First-principles data

[optB88-vdW//r2SCAN+rVV10] bare tungsten(110), reaction HfCp(NMe2)3 → C11H22HfN3* + H* (by C-H scission; HfCp(NMe2)3 = (cyclopentadienyl)tris(dimethylamido)hafnium) at a full inhibitor layer of aniline (bound by aniline → C6H6N* + ½ H2; 2.7 per nm²), less one molecule per cell,, surface cell area 1.48 nm² (remark: not checked against measurements): reaction energy (from the separated reactants to the adsorbed products) = -1.71 eV